Crystal; Symmetry; Case; Theory; Remark; Result
In3AlN4; Cm; -; TPSS; doubtful: the gap is so narrow that the bands may be inverted; directionally averaged hole effective mass (harmonic mean) 0.120 m_e
ordered Cd0.5Mg0.5S; P3m1; -; GGA-PBEsol; -; directionally averaged hole effective mass (harmonic mean) 0.496 m_e
indium niobate; Cmc2_1; -; GGA-PBE; doubtful; directionally averaged hole effective mass (harmonic mean) 1.859 m_e
Ca2Mg4AsBi3; Cm; -2.4% [001] uniaxial strain; SCAN; -; directionally averaged hole effective mass (harmonic mean) 0.142 m_e
Mg4CBr4; I4/mmm; 3 GPa; GLLB-SC; doubtful; directionally averaged hole effective mass (harmonic mean) 0.701 m_e
SrCaHf2O6; P4/mmm; -; DFT-LDA; doubtful; directionally averaged hole effective mass (harmonic mean) 1.199 m_e
AlSi2TaO8; I-4m2; -; GGA-PBEsol; -; directionally averaged hole effective mass (harmonic mean) 1.892 m_e
ordered In0.375Al0.625Sb; Cm; -; optB88-vdW; -; directionally averaged hole effective mass (harmonic mean) 0.109 m_e
Sr2HfTiO6; P4/mmm; at 20 GPa; GGA-PBE; doubtful; directionally averaged hole effective mass (harmonic mean) 1.193 m_e
Mg3Zn5SSe7; Pm; biaxially strained by +3% in the (010) plane; TPSS; -; directionally averaged hole effective mass (harmonic mean) 0.329 m_e
BaAl2ZrO6; R32; -; DFT-LDA; -; directionally averaged hole effective mass (harmonic mean) 1.075 m_e
ScGaGeSiO7; P1; biaxially strained by -3% in the (001) plane; r2SCAN meta-GGA; -; "directionally averaged hole effective mass (harmonic mean) 1.530 m_e; energy difference ΔE with respect to the unstrained lattice 16.23 meV/atom; avg. in-plane stress (+ = tension) -7.904 GPa"
SnSi2S6; C2; -; mBJ; -; directionally averaged hole effective mass (harmonic mean) 1.843 m_e
h-boron nitride; -; +2% axial strain along [11-20] at fixed cross-section; rev-vdW-DF2; doubtful; directionally averaged hole effective mass (harmonic mean) 0.983 m_e
GaAl3P3As; Cm; biaxially strained by +2% in the (001) plane; PBEsol+D3(BJ); -; directionally averaged hole effective mass (harmonic mean) 0.258 m_e
TlLiI2; P4/mmm; -; RPBE; -; directionally averaged hole effective mass (harmonic mean) 0.641 m_e
ordered AlAs0.5Sb0.5; P3m1; -; GGA-PBE; doubtful: the gap is so narrow that the bands may be inverted; directionally averaged hole effective mass (harmonic mean) 0.200 m_e
Sn3SiO8; P2; -; GGA-PBE; doubtful; directionally averaged hole effective mass (harmonic mean) 2.401 m_e
SrAl2HfO6; I-42m; -; r2SCAN meta-GGA; -; directionally averaged hole effective mass (harmonic mean) 1.009 m_e
SnGe3Te4; Cm; -1.5% biaxial strain in the (001) plane; MS2; doubtful: the gap is so narrow that the bands may be inverted; directionally averaged hole effective mass (harmonic mean) 0.185 m_e
barium digermanate; P-1; -; GGA-PBEsol; doubtful; directionally averaged hole effective mass (harmonic mean) 2.494 m_e
lead(II) oxide; -; isolated sheet, in-plane uniaxial ε = +2.4%, ⊥ shortest lattice translation; GLLB-SC; -; directionally averaged hole effective mass (harmonic mean) 2.826 m_e
KAuS5; Ibam; +2.4% shear strain between [010] and [001]; GGA-PBEsol; doubtful: the differences between the cells may be largely numerical noise or rounding; directionally averaged hole effective mass (harmonic mean) 1.674 m_e
InGaO3; Cm; +1.5% [010] uniaxial strain; GGA-PBEsol; -; "directionally averaged hole effective mass (harmonic mean) 1.931 m_e; energy difference ΔE with respect to the unstrained lattice 1.632 meV/atom; uniaxial normal stress (compression negative) 3.090 GPa"
Sc4GaN5; R-3m; -; GGA-PBEsol; doubtful: the gap is so narrow that the bands may be inverted; directionally averaged hole effective mass (harmonic mean) 0.630 m_e
Mn2TiMoO7; Cm; -; PBE+U; -; "directionally averaged hole effective mass (harmonic mean) 1.359 m_e; largest atomic spin magnetic moment 4.508 μB"
Ge2SbScTe5; P3m1; -; rVV10; -; directionally averaged hole effective mass (harmonic mean) 0.155 m_e
SnSi3O8; P3; +3% biaxial strain in the (0001) plane, other dimensions held; GGA-PBEsol; -; "directionally averaged hole effective mass (harmonic mean) 1.570 m_e; energy difference ΔE with respect to the unstrained lattice 6.304 meV/atom; avg. in-plane stress (+ = tension) 2.970 GPa"
Cs2Sn2Cl3Br3; Pmmm; -; PW91; -; directionally averaged hole effective mass (harmonic mean) 0.073 m_e
ZrHfS3Se; P3m1; -; DFT-LDA; -; directionally averaged hole effective mass (harmonic mean) 0.280 m_e
InGa2Al3P6; Pm; biaxially strained by +1.5% in the (010) plane; GGA-PBEsol; -; "directionally averaged hole effective mass (harmonic mean) 0.302 m_e; energy difference ΔE with respect to the unstrained lattice 4.815 meV/atom; avg. in-plane stress (+ = tension) 2.479 GPa"
MgZnTe2; P3m1; +1.2% biaxial strain in the (0001) plane; GLLB-SC; -; directionally averaged hole effective mass (harmonic mean) 0.381 m_e